According to LAK on r2SCAN geometries, SiGe:O (F-43m, [O] = 1.5×10²¹ cm⁻³, 6.25% of the Si sublattice) (ordered alloy, periodic array of neutral dopants, at the undoped r2SCAN lattice, site symmetry mm2, no spin-orbit coupling) (remark: not checked against measurements; the host is distorted throughout the cell; another form is close in energy, and other methods may prefer it) has an E_V(doped) − E_V(undoped) with the host cores aligned of -0.173 eV, a Bloch spectral weight of the VB edge of 72 %, an O character at the top of the valence band of 3.0 %, a shift of the conduction band minimum on doping, referenced to the host atomic cores of 0.304 eV, a spectral weight retained by the conduction band edge of 78 % and a proportion of the CBM wavefunction residing on O of 2.8 %.
At the LAK on r2SCAN geometries level, InSb (F-43m) with Te on 6.25% of the Sb sites (9.0×10²⁰ cm⁻³) (periodic array of neutral dopants, at the undoped r2SCAN+rVV10 lattice, no spin-orbit coupling) (remark: not checked against measurements) shows an E_V(doped) − E_V(undoped) with the host cores aligned of -0.112 eV, a Bloch spectral weight of the VB edge of 97 %, a Te character at the top of the valence band of 2.9 %, a shift of the conduction band minimum on doping, referenced to the host atomic cores of -0.125 eV, a spectral weight retained by the conduction band edge of 99 % and a proportion of the CBM wavefunction residing on Te of 2.5 %.
At the HSE06 on r2SCAN geometries level, heavily doped GaAs (F-43m) with 3.12% substitution of Ga by B ([B] = 6.9×10²⁰ cm⁻³) (periodically repeated neutral dopants, lattice constants fixed at the undoped r2SCAN values, no SOC) (remark: not checked against measurements) shows an E_V(doped) − E_V(undoped) with the host cores aligned of 0.001 eV, a Bloch spectral weight of the VB edge of 98 %, a B character at the top of the valence band of 0.5 %, a shift of the conduction band minimum on doping, referenced to the host atomic cores of -0.106 eV, a spectral weight retained by the conduction band edge of 89 % and a proportion of the CBM wavefunction residing on B of 3.3 %.
At the TASK on r2SCAN+rVV10 geometries level, 2H-WSe₂:P (P63/mmc, [P] = 6.7×10²⁰ cm⁻³, 2.08% of Se sites) (layered bulk, neutral dopants in a periodic supercell, undoped r2SCAN+rVV10 lattice parameters, without SOC) (remark: not checked against measurements) shows an E_V(doped) − E_V(undoped) with the host cores aligned of 0.132 eV, a Bloch spectral weight of the VB edge of 89 %, a P character at the top of the valence band of 5.4 %, a shift of the conduction band minimum on doping, referenced to the host atomic cores of 0.032 eV, a spectral weight retained by the conduction band edge of 98 % and a proportion of the CBM wavefunction residing on P of 0.2 %.
According to LAK on r2SCAN geometries, MgZnO₂:Si (Pmc2₁, No. 26) with Si substituting for 3.12% of the Mg (6.6×10²⁰ cm⁻³) (ordered alloy, periodic dopants in charge state q = 0, undoped lattice parameters from r2SCAN, w/o SOC) (remark: not checked against measurements) has an E_V(doped) − E_V(undoped) with the host cores aligned of -0.002 eV, a Bloch spectral weight of the VB edge of 89 %, a Si character at the top of the valence band of 0.0 %, a shift of the conduction band minimum on doping, referenced to the host atomic cores of -0.105 eV, a spectral weight retained by the conduction band edge of 97 % and a proportion of the CBM wavefunction residing on Si of 0.8 %.
According to TASK on r2SCAN geometries, heavily doped AlSb (F-43m) with 1.56% substitution of Al by Zn ([Zn] = 2.7×10²⁰ cm⁻³) (ordered neutral dopants, r2SCAN+rVV10 lattice parameters of the pristine host, spin-orbit coupling neglected) (remark: not checked against measurements) has an E_V(doped) − E_V(undoped) with the host cores aligned of 0.066 eV, a Bloch spectral weight of the VB edge of 94 %, a Zn character at the top of the valence band of 1.3 %, a shift of the conduction band minimum on doping, referenced to the host atomic cores of 0.027 eV, a spectral weight retained by the conduction band edge of 99 % and a proportion of the CBM wavefunction residing on Zn of 0.4 %.
At the DFT-r2SCAN level, InGaZnO₄ in the R3m structure with 11.1% As occupancy of the In positions (dopant density 1.4×10²¹ cm⁻³) (non-SOC calculation, crystal with distinct Ga and Zn layers, ordered array of charge-neutral dopants, local symmetry C_s, undoped lattice constants from r2SCAN) (remark: not checked against measurements; another form is close in energy, and other methods may prefer it) shows an E_V(doped) − E_V(undoped) with the host cores aligned of 0.009 eV, a Bloch spectral weight of the VB edge of 98 % and an As character at the top of the valence band of 0.0 %.
At the HSE06 on r2SCAN+rVV10 geometries level, Br_S-doped HfS₂ (P-3m1) at 2.08% site fraction, 6.2×10²⁰ Br/cm³ (layered bulk, neutral dopants in a periodic supercell, undoped r2SCAN+rVV10 lattice parameters, without SOC) (remark: not checked against measurements) shows an E_V(doped) − E_V(undoped) with the host cores aligned of -0.056 eV, a Bloch spectral weight of the VB edge of 98 %, a Br character at the top of the valence band of 1.1 %, a shift of the conduction band minimum on doping, referenced to the host atomic cores of -0.049 eV, a spectral weight retained by the conduction band edge of 89 % and a proportion of the CBM wavefunction residing on Br of 0.2 %.
According to LAK on r2SCAN+rVV10 geometries, 2H-MoTe₂:Ru (P63/mmc, [Ru] = 5.4×10²⁰ cm⁻³, 4.17% of Mo sites) (layered bulk, q = 0 dopants in a periodic supercell, cell fixed at the host r2SCAN+rVV10 lattice, dopant site mm2, spin-orbit coupling not included) (remark: not checked against measurements; another form is close in energy, and other methods may prefer it) has an E_V(doped) − E_V(undoped) with the host cores aligned of -0.064 eV, a Bloch spectral weight of the VB edge of 86 %, a Ru character at the top of the valence band of 2.7 %, a shift of the conduction band minimum on doping, referenced to the host atomic cores of 0.005 eV, a spectral weight retained by the conduction band edge of 72 % and a proportion of the CBM wavefunction residing on Ru of 4.1 %.
According to DFT-r2SCAN, Se-doped InAlP₂ (P4̅m2), 3.12% Se_P, 6.8×10²⁰ cm⁻³ (ordered alloy, periodic dopants in charge state q = 0, undoped lattice parameters from r2SCAN, w/o SOC) (remark: not checked against measurements) has an E_V(doped) − E_V(undoped) with the host cores aligned of -0.055 eV, a Bloch spectral weight of the VB edge of 99 %, a Se character at the top of the valence band of 1.5 %, a shift of the conduction band minimum on doping, referenced to the host atomic cores of -0.051 eV, a spectral weight retained by the conduction band edge of 96 % and a proportion of the CBM wavefunction residing on Se of 2.1 %.
At the TASK on r2SCAN geometries level, InGaZnO4 (R3m) with Pb on 11.1% of the Zn sites (1.4×10²¹ cm⁻³) (crystal with Ga and Zn in separate layers, periodic array of neutral dopants, at the undoped r2SCAN lattice, no spin-orbit coupling) (remark: not checked against measurements) shows an E_V(doped) − E_V(undoped) with the host cores aligned of -0.081 eV, a Bloch spectral weight of the VB edge of 88 % and a Pb character at the top of the valence band of 0.3 %.
According to LAK on r2SCAN geometries, BAs:Si (F-43m, [Si] = 1.1×10²¹ cm⁻³, 3.12% of the B sublattice) (periodically repeated neutral dopants, lattice constants fixed at the undoped r2SCAN values, no SOC) (remark: not checked against measurements) has an E_V(doped) − E_V(undoped) with the host cores aligned of -0.048 eV, a Bloch spectral weight of the VB edge of 99 %, a Si character at the top of the valence band of 1.2 %, a shift of the conduction band minimum on doping, referenced to the host atomic cores of -0.120 eV, a spectral weight retained by the conduction band edge of 99 % and a proportion of the CBM wavefunction residing on Si of 4.4 %.
According to LAK on r2SCAN geometries, GaSb (F-43m) with Zn on 3.12% of the Ga sites (5.5×10²⁰ cm⁻³) (periodic array of neutral dopants, at the undoped r2SCAN+rVV10 lattice, no spin-orbit coupling) (remark: not checked against measurements) has an E_V(doped) − E_V(undoped) with the host cores aligned of 0.073 eV, a Bloch spectral weight of the VB edge of 99 %, a Zn character at the top of the valence band of 1.2 %, a shift of the conduction band minimum on doping, referenced to the host atomic cores of 0.063 eV, a spectral weight retained by the conduction band edge of 97 % and a proportion of the CBM wavefunction residing on Zn of 0.4 %.
At the DFT-r2SCAN level, hydrogen-doped α-Ga₂O₃ (R-3c), 4.17% O-site substitution, 2.6×10²¹ cm⁻³ (periodically repeated neutral dopants, lattice constants fixed at the undoped r2SCAN values, no SOC) (remark: not checked against measurements; its carriers are neither clearly free nor bound) shows an E_V(doped) − E_V(undoped) with the host cores aligned of -0.077 eV, a Bloch spectral weight of the VB edge of 86 %, a H character at the top of the valence band of 0.3 %, a shift of the conduction band minimum on doping, referenced to the host atomic cores of 0.324 eV, a spectral weight retained by the conduction band edge of 89 % and a proportion of the CBM wavefunction residing on H of 2.8 %.
According to TASK on r2SCAN geometries, Si3Ge (P-4m2) with Ga on 1.56% of the Ge sites (1.9×10²⁰ cm⁻³) (ordered alloy, periodic array of neutral dopants, at the undoped r2SCAN lattice, no spin-orbit coupling) (remark: not checked against measurements) has an E_V(doped) − E_V(undoped) with the host cores aligned of 0.048 eV, a Bloch spectral weight of the VB edge of 94 %, a Ga character at the top of the valence band of 2.0 %, a shift of the conduction band minimum on doping, referenced to the host atomic cores of 0.019 eV, a spectral weight retained by the conduction band edge of 99 % and a proportion of the CBM wavefunction residing on Ga of 0.4 %.
According to DFT-r2SCAN, In-doped cubic ZnS (F-43m) with 3.12% of the Zn sites substituted (8.0×10²⁰ cm⁻³) (periodically repeated neutral dopants, lattice constants fixed at the undoped r2SCAN values, no SOC) (remark: not checked against measurements; its carriers are neither clearly free nor bound) has an E_V(doped) − E_V(undoped) with the host cores aligned of 0.002 eV, a Bloch spectral weight of the VB edge of 98 %, an In character at the top of the valence band of 0.4 % and an exchange splitting of the valence band maximum (minority minus majority spin) of 0.015 eV.